Simulation summary

r2SCAN+rVV10 predicts that an antiparallel bilayer of H-WTe2 on HfS2 with its upper layer shifted 1/6 of the cell's long diagonal from AbC CbC stacking (sites lettered from the bottom, anions in capitals, strained to a common lattice, AbC AcA is at 1/3) (remark: not checked against measurements; rough, as the gap is nearly or fully closed) has an energy relative to AbC AcA stacking of 50.62 meV per unit cell, a perpendicular distance between facing atomic planes of neighbouring layers of 3.613 Å and an electrostatic potential step Δφ across the slab (vacuum above minus below) of 288.8 mV.